First-principles data

rev-vdW-DF2 run on CsIBr2 (P63/mmc) finished: direction-averaged hole mass mh (harmonic mean) = 1.922 m_0, elastic constant C11 = 8.22 GPa, elastic constant C12 = 6.60 GPa, elastic constant C13 = 6.63 GPa, elastic constant C33 = 9.51 GPa
LDA run on trigonal thallium magnesium yttrium chloride TlMgYCl6 (P312) finished: direction-averaged hole mass mh (harmonic mean) = 0.881 m_0